Computed values

| Crystal | Space group | System | Functional | Remark | Result | experimental value |
|---|---|---|---|---|---|---|
| (110) antifluorite magnesium germanide surface | - | thickness t = 6.7 Å | LDA | doubtful: the k-points may have missed a band edge, or a crossing of bands | ionization potential 4.29 eV | - |
| (10-10) Ni2YGe surface | P6_3/mmc | thickness t = 3.5 Å | HSE06 | - | calculated band gap 0.00 eV | - |
| Pb2SeTe | Pmn2_1 | - | HSE06 | - | unit cell dimension a 4.483 Å; b-axis length 12.69 Å; cell length c 4.561 Å; volumetric mass density 7.947 g/cm3; ⟨dNN⟩ 3.052 Å; shortest interatomic distance 2.984 Å | - |
| Ag2CdSiS4 | I-42m | (100) surface, 13.8 Å film | r2SCAN | - | CBM depth below vacuum 5.17 eV | - |
| molybdenum dioxide (MoO2) | Fm-3m | (110) surface plane, thickness t = 8.7 Å | PBEsol | - | calculated band gap 0.00 eV | - |
| Mo3V2Ta3 | Immm | - | PBEsol | without LO-TO splitting | top zone-centre optical mode 282 1/cm | - |
| AlSr | Cmcm | neutral point defect V_{Sr}, 32-atom supercell, Al-rich conditions | PET-MAD-S 1.6 (machine-learned potential) | - | formation energy 0.80 eV | - |
| SnNb6S8 | P-3 | - | HSE06 | - | DOS near EF (about ±0.4 eV) 0.160 states/eV per atom | - |
| Al2Ga3InP6 | Pmm2 | - | GFN1-xTB (tight binding) | - | Voigt–Reuss–Hill shear modulus 36.09 GPa; E_VRH 92.70 GPa; Hill-averaged Poisson ratio 0.284; empirical-model Hv 5.450 GPa | - |
| 4H-barium ruthenate | P6_3/mmc | point defect Fe_{Ru}, 1 out of 8 | r2SCAN+rVV10 | doubtful: the cells may be in different spin or electronic states, so their differences needn't come from the stated change | DOS near EF (about ±0.4 eV) 0.305 states/eV per atom | - |
| Ca2Ru2O7 | I41/amd | As substituting for Ru, 1 in 8 | PBEsol | - | DOS near EF (about ±0.4 eV) 0.633 states/eV per atom | - |
| IrPS3Se | C2/m | freestanding sheet, 1 ML | r2SCAN+D3(BJ) | - | cleaving energy 0.34 J/m² | - |
| HCdOF | Pmn21 | (100) surface, 12.1 Å film | r2SCAN+rVV10 | - | ionization potential 6.58 eV | - |
| (100) Cu5Co2 surface | C2/m | thickness t = 12.3 Å | optPBE-vdW | doubtful: it includes the strain energy of another functional's geometry | surface energy σ 1.80 J/m² | - |
| potassium hexachlorotechnetate (K2TcCl6) | - | film, in (111) orientation,, about 11 Å thick, with cesium in place of the outermost potassium | vdW-DF3-opt1 | - | work function Φ 4.98 eV | - |
| Sc5SeS5 | C2/m | (100) surface, 16.4 Å film | LDA | - | work function Φ 3.74 eV | - |
| (100) Ag4Pt7 surface | C2/m | thickness t = 8.9 Å | LDA | - | work function Φ 4.97 eV | - |
| AlInSrS4 | P4/nbm | - | HSE06 | - | calculated band gap 3.28 eV | - |
| ilmenite CdSnO3 | R-3 | - | PBEsol+D3(BJ) | - | calculated largest energy gap near the Fermi level 1.103 eV; calculated HOMO-LUMO energy gap ΔEHL 1.103 eV | band gap = 3.07 eV (ilmenite) |
| GaFrSSe | P-1 | - | PBEsol | without LO-TO splitting | top zone-centre optical mode 360 1/cm | - |
| Zr6PtIn | Pm-3 | neutral In vacancy, 32-atom cell | r2SCAN | - | mean outward displacement of first-shell atoms from the defect site -0.003 Å; maximum host-atom displacement 0.008 Å | - |
| Fe11Si5 | Pm-3m | point defect Sb_{Si} (site 2 of 3), 1 out of 10 | LDA | - | DOS near EF (about ±0.4 eV) 0.825 states/eV per atom; total spin moment per cell 27.86 μ_B; highest spin magnetic moment among all atomic sites 2.745 μ_B | - |
| WO3 | P4/nmm | - | r2SCAN | - | strong-absorption onset (α = 10 μm⁻¹) 2.274 eV; refractive index at 193 nm 0.962 | WO3 (P21/c): refractive index = 2.5 (single crystal, 298 K, mean of principal indices, modified Chaulnes method) |
| GaBN2 | P-4m2 | - | rSCAN | doubtful: it includes the strain energy of another functional's geometry | energy of mixing ΔE_mix (reference states: GaN and BN, both in space group F-43m) 383.3 meV atom⁻¹ | - |